SrScAlTeSe3 in Aem2 | r²SCAN | theoretical density: 4.162 g cm⁻³ | mean nearest-neighbor separation: 2.579 angstrom | lattice parameter a: 6.745 angstrom | lattice parameter b: 11.36 angstrom | lattice parameter c: 10.92 angstrom | mean Sc-site bond distance (CN = 4): 2.654 angstrom
Al4PBiSb2 in P-4m2, #115 | r²SCAN | theoretical density: 4.452 g cm⁻³ | mean nearest-neighbor separation: 2.590 angstrom | lattice parameter a: 4.274 angstrom | lattice parameter c: 12.07 angstrom | mean Bi-site bond distance (CN = 4): 2.706 angstrom
PbRh4Y4Si3 in I4mm, #107 | r²SCAN | theoretical density: 7.357 g cm⁻³ | mean nearest-neighbor separation: 2.657 angstrom | lattice parameter a: 5.880 angstrom | lattice parameter c: 13.82 angstrom | mean interatomic distance between silicon and its 4 nearest neighbouring atoms: 2.463 angstrom | mean interatomic distance between lead and its 4 nearest neighbouring atoms: 2.762 angstrom
rubidium iodate in Pmn21, #31 | GGA-PBEsol | theoretical density: 4.850 g cm⁻³ | lattice parameter a: 6.310 angstrom | lattice parameter b: 4.449 angstrom | lattice parameter c: 6.351 angstrom | mean Rb-site bond distance (CN = 12): 3.179 angstrom; vs experimental value: RbIO3 (R3m): density = 4.56 g/cm³
PtHf2S4Se2 in C2/m, #12 | r2SCAN+D3(BJ) | theoretical density: 6.934 g cm⁻³ | mean nearest-neighbor separation: 2.488 angstrom | lattice parameter a: 12.98 angstrom | lattice parameter b: 3.658 angstrom | lattice parameter c: 8.930 angstrom | lattice parameter β (conventional cell): 108.8 degrees
AlCoIrSc in F-43m, #216 | r²SCAN | theoretical density: 9.522 g cm⁻³ | mean nearest-neighbor separation: 2.635 angstrom | lattice parameter a: 6.085 angstrom | mean Sc-site bond distance (CN = 8): 2.635 angstrom
Ge2Sb2S2Te3 in R3m | r2SCAN+rVV10 | theoretical density: 5.658 g cm⁻³ | mean nearest-neighbor separation: 2.784 angstrom | lattice parameter a: 4.058 angstrom | lattice parameter c: 51.59 angstrom | Sb-site bond distance averaged over the first neighbor shell: 2.923 angstrom
ScTiB4 in P6/mmm, 1 + 1 superlattice | r²SCAN | theoretical density: 4.076 g cm⁻³ | mean nearest-neighbor separation: 2.001 angstrom | lattice parameter a: 3.073 angstrom | lattice parameter c: 6.778 angstrom | mean interatomic distance between titanium and its 12 nearest neighbouring atoms: 2.389 angstrom | mean interatomic distance between scandium and its 12 nearest neighbouring atoms: 2.520 angstrom
AlNb2SiGe in Imm2, #44 | r²SCAN | theoretical density: 6.556 g cm⁻³ | mean nearest-neighbor separation: 2.535 angstrom | lattice parameter a: 3.653 angstrom | lattice parameter b: 7.354 angstrom | lattice parameter c: 5.912 angstrom | mean Nb-site bond distance (CN = 8): 2.727 angstrom
AuBiW2O8 in I-4 | r²SCAN | theoretical density: 9.165 g cm⁻³ | mean nearest-neighbor separation: 1.908 angstrom | lattice parameter a: 5.335 angstrom | lattice parameter c: 11.48 angstrom | mean Au-site bond distance (CN = 8): 2.554 angstrom
ordered CdS0.75Te0.25 in Cmmm, #65 | r²SCAN | theoretical density: 6.287 g cm⁻³ | mean nearest-neighbor separation: 2.766 angstrom | lattice parameter a: 7.973 angstrom | lattice parameter b: 11.25 angstrom | lattice parameter c: 3.966 angstrom | mean Cd-site bond distance (CN = 6): 2.813 angstrom
Sn3STe3Se2 in P1 | rVV10 | theoretical density: 5.899 g cm⁻³ | mean nearest-neighbor separation: 2.829 angstrom | lattice parameter a: 7.035 angstrom | lattice parameter b: 7.163 angstrom | lattice parameter c: 7.183 angstrom | mean Sn-site bond distance (CN = 6): 2.951 angstrom